First-principles data

B3LYP-D4/C-PCM with no outer waters gives the aqueous [TaO(C5H7O2)2(OH)] complex (distorted octahedral, singlet, ligand bound by 4 carbonyl O; ligand, in any protonation state: acetylacetonate) a shortest bond length from Ta to the ligand's carbonyl O of 2.034 Å, a longest bond length from Ta to the ligand's carbonyl O of 2.248 Å, a bond length from Ta to oxo of 1.775 Å and a bond length from Ta to hydroxide of 1.951 Å. DFT (r2SCAN) predicts that an O atom (bonded to 1 In and 3 Zn; 2.85 Å from the defect) at interstitial H (charge -1; as H on metal; nearest metals Zn at 1.6 Å, Zn at 1.7 Å, Zn at 2.9 Å, Zn at 3.2 Å and Zn at 3.2 Å) in a-InZnO (In:Zn = 1:5) (remark: not checked against measurements; a learned potential made the glass; usually not the lowest form at this charge; includes a lasting rearrangement of the glass; without the cell's charged background, about 0.2 eV higher per unit of positive charge; with the core hole its sign may differ) has an initial-state O 1s binding-energy shift (relative to its element's mean in the defect-free film) of -0.11 eV and an initial-state O 1s binding-energy shift (relative to the same atom without the defect) of -0.42 eV. rev-vdW-DF2 gives the reaction HI* → H* + I* on Al/Sc-terminated Al3Sc(111) precovered with 6.0 I per nm² (1.16 nm² cell) (remark: this method missed its lab check on clean surfaces' barriers; it binds differently on the clean surface; the clean surface's value is doubtful) an energy of the transition state less that on the clean surface, both relative to the gas of 0.34 eV. HSE06 ΔSCF on r²SCAN+rVV10 geometries gives an F atom (bonded to 2 Ga of the surface) of reacted ClF3 (split into Cl (on As), F (on As) and 2 × F (on Ga)) on bare (110) face of GaAs (adsorbed at a surface density of 0.74 × 10¹⁴ per cm²) (remark: its lab check passed, but had no case like this; other products may be lower) a core-level F 1s binding energy (from the vacuum level of the adsorbate-free surface, calibrated to one measured line) of 689.67 eV. r²SCAN+rVV10//rev-vdW-DF2 gives bond scission in adsorbed SiFI2 yielding SiI2* + F* on the Ni/Si termination of NiSi(010) (Miller indices for b < a < c) (remark: not checked against measurements) a reaction energy (each species adsorbed separately) of -0.94 eV. rev-vdW-DF2 predicts that CHCCH(ads) → CHCC(ads) + H(ads) on RuAl(110) with mixed Al/Ru termination has a C-H distance in the transition state (breaking bond) of 1.53 Å, a magnitude of the transition state's imaginary frequency (rigid slab) of 831 cm-1, a net Bader charge on the adsorbate in the transition state of -1.32 e and a zero-point correction to the forward barrier of -0.14 eV. LAK on r²SCAN geometries predicts that a Ga atom (bonded to 4 O; to 5 O without the defect; 2.38 Å from the defect) at an O vacancy (charge +2; the missing O was bonded to 4 Ga; nearest metals Ga at 2.0 Å, Ga at 2.1 Å, Ga at 2.3 Å, Ga at 2.4 Å and Ga at 3.6 Å) in a-GaZnO (Ga:Zn = 5:1) (remark: such values missed their lab check; a learned potential made the glass) has a quadrupole coupling C_Q of ⁷¹Ga of 25.4 MHz. r²SCAN on r²SCAN+rVV10 geometries gives 2H-MoS2 (P63/mmc) with O on 1% of the S sites (3.7×10²⁰ cm⁻³) (bulk layered crystal, periodic array of neutral dopants, at the undoped r2SCAN+rVV10 lattice, no spin-orbit coupling) (remark: not checked against measurements) a shift of the valence band edge on doping (aligned at the host's cores) of 0.011 eV, a spectral weight kept by the valence band edge of 99 %, a share of the valence band edge on O of 0.5 %, a shift of the conduction band edge on doping (aligned at the host's cores) of 0.014 eV, a spectral weight kept by the conduction band edge of 98 % and a share of the conduction band edge on O of 0.2 %. transition-state theory on HSE06-D3(BJ)//r²SCAN+rVV10 with a ωB97M-V cluster correction predicts that the reaction OH* + AcOH → OAc* + H2O (surface group's replacement) on α-cristobalite SiO2(101) with a single-silanol surface concentration of 4.9 × 10¹⁴ cm⁻² (in-plane supercell area of 1.63 nm²) (remark: not checked against measurements) has a log10 of the rate of crossing the barrier in s⁻¹ (from the gas at 1 Torr, per free site, 100 °C) of -4.0, a log10 of the rate of crossing the barrier in s⁻¹ (from the gas at 1 Torr, per free site, 200 °C) of -3.1, a log10 of the rate of crossing the barrier in s⁻¹ (from the gas at 1 Torr, per free site, 300 °C) of -2.5, a log10 of the rate of crossing the barrier in s⁻¹ (from the gas at 1 Torr, per free site, 400 °C) of -2.0, a log10 of the rate constant of crossing the barrier in s⁻¹ (from the adsorbed state, 100 °C) of -3.8 and a log10 of the rate constant of crossing the barrier in s⁻¹ (from the adsorbed state, 200 °C) of -0.4. rev-vdW-DF2//r²SCAN+rVV10 gives the etch step *RuCl3 + *Cl → RuCl4(g) (the Ru is an adatom, and takes Cl from the terrace) on Ru(10-10) bearing 1.1 terrace Cl per nm² (surface area of 0.92 nm² per cell) (remark: not checked against measurements; its electronic state is in doubt; r2SCAN+rVV10's magnetism here may be an artefact) a reaction energy (to the adsorbed products, before desorption) of 0.56 eV. r²SCAN molecular dynamics predicts that one impact of a neutral 50 eV Ar atom on dimerized Si0.5Ge0.5(100) (2×1) with one Cl adsorbed on every dimer atom (incidence at 75° to the normal, projectile path 1.96 Å from Cl raised 2.0 Å above the top and 1.78 Å from Cl raised 1.9 Å above the top, 0 K slab, depths from the highest atom of the host, negative above it) (remark: one trajectory, not a mean) has a kinetic energy of the slab (at 0.8 fs) of 0.00 eV, a kinetic energy of the slab (at 5 fs) of 0.00 eV, a kinetic energy of the slab (at 9.2 fs) of 0.00 eV, a kinetic energy of the slab (at 13.4 fs) of 0.00 eV, a kinetic energy of the slab (at 17.6 fs) of 0.00 eV and a kinetic energy of the slab (at 21.7 fs) of 0.00 eV. r²SCAN with a full core hole predicts that an O atom (neighbours Ga at 1.79 Å (which has 4 O), Ga at 1.97 Å (5 O), In at 2.11 Å (6 O)) in a-InGaO (In:Ga = 1:2) (melt-quench model no. 7, without defects, 1 eV smearing, energy calibration from the experimental ZnO peak position) (remark: not checked against measurements; a learned potential made the glass) has a peak cross-section of the O K-edge absorption (1st of 4 peaks) of 1.15 Mb, a peak cross-section of the O K-edge absorption (2nd of 4 peaks) of 0.90 Mb, a peak cross-section of the O K-edge absorption (3rd of 4 peaks) of 0.73 Mb and a peak cross-section of the O K-edge absorption (4th of 4 peaks) of 0.43 Mb.